Compound; Symmetry; Case; Functional; Remark; Result
tetragonal ZnCN2; I-42d; -; r2SCAN+rVV10; -; "−ΔE_rxn for O2 uptake 5.34 eV per molecule; first-step gravimetric O2 capacity 15.2 %"
tetragonal Cs2PdSe4; I-42d; -; r2SCAN+rVV10; the crystal is unstable; −ΔE_rxn for O2 uptake 5.11 eV per molecule
CsCuSe4; P212121; -; r2SCAN meta-GGA; -; "−ΔE_rxn for O2 uptake 2.77 eV per molecule; first-step gravimetric O2 capacity 6.2 %"
tetragonal K5Te3; I4/m; -; r2SCAN+rVV10; -; "−ΔE_rxn for O2 uptake 4.23 eV per molecule; first-step gravimetric O2 capacity 16.6 %"
orthorhombic K2NaGaP2; Ibam; -; r2SCAN+rVV10; -; "−ΔE_rxn for O2 uptake 8.43 eV per molecule; first-step gravimetric O2 capacity 18.3 %"
tetragonal CaNiSn; P4/nmm; species: O2; r2SCAN meta-GGA; -; "−ΔE_rxn for O2 uptake 11.66 eV per molecule; first-step gravimetric O2 capacity 1.1 %"
orthorhombic K2Cd3As4; Ibam; -; r2SCAN+rVV10; the crystal is unstable; −ΔE_rxn for O2 uptake 6.51 eV per molecule
rhombohedral NaNbN2; R-3m; -; r2SCAN meta-GGA; -; "−ΔE_rxn for O2 uptake 6.72 eV per molecule; first-step gravimetric O2 capacity 14.8 %"